Computed values

PBEsol predicts that HgCdZn2S3Se [#6] (-1.2% (001) biaxial strain) has a calculated E_g (direct) of 0.509 eV.